We ran DFT-LDA on triclinic I4O3SZr2 [P1] (remark: doubtful: it includes the strain energy of another functional's geometry) and found that its energy of mixing from ZrS2I2 and ZrO2I2 in the P-1 structure is -30.77 meV/atom. When Si on the Al site in rhombohedral AlV3Zr2 [R-3m] (1 out of 4) is calculated with r²SCAN, the density of states within about 0.4 eV of the Fermi level is 1.434 states/eV per atom. When the (110) face of cubic AlLiMoOs [F-43m] (thickness t = 8.5 Å) is calculated with GGA-PBEsol, the work function is 4.09 eV. When a freestanding sheet of STeW is calculated with HSE, the calculated widest gap near the Fermi level is 1.716 eV and the calculated gap between filled and empty levels is 1.716 eV. When CoPt2Al4 [R-3m] is calculated with HSE, the density of states within about 0.2 eV of the Fermi level is 0.124 states/eV per atom. We ran r²SCAN on the (111) surface of Y6In2N [Fm-3m] (16.6 Å film) and found that its work function is 3.57 eV. Experiment gives V2O3 (R-3c) a work function of 4.9 eV (average for clean surface). We ran r2SCAN+D3(BJ) on the (11-20) face of rhombohedral vanadium sesquioxide (thickness t = 9.5 Å) and found that its work function is 4.08 eV. We ran r2SCAN+SOC on a neutral Ge vacancy (4-fold site) in tetragonal Ba2Ge3NiPt4 [P-4m2] (supercell of 30 atoms) and found that its density of states within about 0.4 eV of the Fermi level is 0.659 states/eV per atom. We ran r²SCAN on a neutral Pt vacancy in cubic AgMo6Pt [Pm-3] (vs. pure elements, 32 atoms/cell) and found that its defect formation energy is 3.74 eV. When Sn2Pb3Se5S [C2/m] is calculated with optB88-vdW (remark: doubtful: it includes the strain energy of another functional's geometry), the energy of formation is -0.50 eV per atom. We ran MACE-MPA-0 (machine-learned potential) on a neutral vanadium vacancy (15-fold site) in hexagonal P3V5 [P63/mcm] (32-atom supercell, P-rich conditions) and found that its defect formation energy is 0.62 eV. When Y4Ag4Se3STe4 [Pm] is calculated with r2SCAN+D3(BJ), the energy of formation is -1.29 eV per atom.